DFT results

[DFT (PBE)] K3Ta2NbO9 in P-3m1 (remark: doubtful): hole mass (harmonic mean over directions) = 1.527 m_e
[DFT (PBE)] tetragonal Pd5B in I4/mmm, uniaxial strain ε = -1.2% along [110]: density of states within about 0.2 eV of the Fermi level = 0.733 states/eV per atom, energy relative to the unstrained cell = 1.195 meV/atom, uniaxial stress, positive in tension = -2.034 GPa
[PBE+D3(BJ)] orthorhombic NbWMo2Se8 in Imm2, under biaxial strain of -0.75% in the (010) plane (remark: doubtful): density of states within about 0.4 eV of the Fermi level = 0.268 states/eV per atom
[PET-OMat-S (machine-learned potential)] monoclinic Ta2WCN2 in Pm: bulk modulus = 311 GPa
[DFT (PBE)] rhombohedral In2NAs in R3m (remark: doubtful): Drude plasma energy (along c) = 1.399 eV, resistivity times mean free path, ρλ (along c) = 118.3 10⁻¹⁶ Ω m²
[DFT (PBE)] lonsdaleite-type Sn: density of states at the Fermi level = 0.032 states/eV per atom
[DFT (PBEsol)] hexagonal Sc2BiAlO6 in P-6m2: mean electron mass = 0.67 electron masses
[DFT (PBE)] tetragonal ordered W0.5Mo0.5 in P4/mmm, at the lattice parameters of WRu: density of states within about 0.2 eV of the Fermi level = 1.125 states/eV per atom, mean Fermi velocity = 5.053 10⁵ m/s
[WC] tetragonal ordered Na0.5Li0.5Cl in P4/mmm, under biaxial strain of -4.5% in the (001) plane: energy relative to the unstrained cell = 20.49 meV/atom, mean in-plane stress, positive in tension = -4.141 GPa
[PET-OMAD-S (machine-learned potential)] delta-TiH2: lowest optical phonon at the zone centre (negative if imaginary) = 1183 cm⁻¹
[r2SCAN meta-GGA] tetragonal Ba2TiRuO6 in P4/mmm (remark: doubtful): volume = 12.8 Å³ per atom
[DFT (PBEsol)] monoclinic ordered Ta0.25Nb0.75As0.5P0.5 in Cm, under biaxial strain of +0.75% in the (010) plane: lattice constant a = 12.03 Å, lattice constant b = 3.352 Å, lattice constant c = 6.806 Å, density = 8.476 g/cm³, mean distance to the nearest neighbour = 2.551 Å, shortest distance from Nb to its first shell of neighbours = 2.531 Å
[DFT-LDA] AlAs, uniaxial strain ε = +2.4% along [001]: hole mass (harmonic mean over directions) = 0.231 m_e, energy relative to the unstrained cell = 3.057 meV/atom, uniaxial stress, positive in tension = 1.898 GPa
[PBE+D3(BJ)] trigonal ZrNbSe4 in P-3m1: energy of formation = -1.05 eV per atom
[MACE-MPA-0 (machine-learned potential)] orthorhombic YAuS2O8 in Amm2: lowest optical phonon at the zone centre (negative if imaginary) = 37.93 cm⁻¹
[r2SCAN meta-GGA] tetragonal AgGaSeTe in P4mm: volume = 23.7 Å³ per atom